Computed values

- Sr2Ba2Sb2S (I4/mmm, tetragonal): r²SCAN+rVV10 electrons per atom (filled shells, Ba 5p) 6.0, band centre from the valence band top (filled shells, Ba 5p) -13.83 eV, electrons per atom (filled shells, Sb 5s) 1.8, band centre from the valence band top (filled shells, Sb 5s) -7.78 eV, electrons per atom (filled shells, Sb 5p) 4.9, band centre from the valence band top (filled shells, Sb 5p) -0.94 eV
- RaFr6Cl8 (Fm-3m, cubic): r²SCAN+rVV10 electrons per atom (filled shells, Cl 3p) 5.8, band centre from the valence band top (filled shells, Cl 3p) -0.44 eV
- SnTlPt6 (P4/mmm, tetragonal): r2SCAN electrons per atom (filled shells, Sn 5s) 1.4, band centre from the Fermi level (filled shells, Sn 5s) -7.92 eV, electrons per atom (filled shells, Sn 5p) 2.4, band centre from the Fermi level (filled shells, Sn 5p) -5.22 eV
- Ta2PdS5 (Cmcm): r²SCAN+rVV10 electrons per atom (filled shells, Pd 4d) 8.9, band centre from the Fermi level (filled shells, Pd 4d) -3.65 eV, electrons per atom (filled shells, Ta 5d) 3.6, electrons per atom (filled shells, S 3p) 4.5, band centre from the Fermi level (filled shells, S 3p) -3.69 eV
- Ru2YBC (Cmcm, orthorhombic): r2SCAN electrons per atom (filled shells, Y 4d) 2.0, electrons per atom (filled shells, Ru 4d) 7.1, band centre from the Fermi level (filled shells, Ru 4d) -3.40 eV, electrons per atom (filled shells, B 2p) 2.4, band centre from the Fermi level (filled shells, B 2p) -3.66 eV, electrons per atom (filled shells, C 2p) 3.1
- PrKGeSe4 (P2_1, monoclinic): r²SCAN+rVV10 electrons per atom (filled shells, Se 4p) 4.6, band centre from the valence band top (filled shells, Se 4p) -1.80 eV
- BaZn2SnCl8 (P-3): r²SCAN+rVV10 electrons per atom (filled shells, Sn 5p) 1.3, electrons per atom (filled shells, Cl 3p) 5.6, band centre from the valence band top (filled shells, Cl 3p) -2.67 eV
- V4Ti2As3N3 (C2/c, monoclinic): r2SCAN electrons per atom (filled shells, As 4p) 3.6, band centre from the Fermi level (filled shells, As 4p) -4.08 eV, electrons per atom (filled shells, N 2p) 4.2, band centre from the Fermi level (filled shells, N 2p) -5.96 eV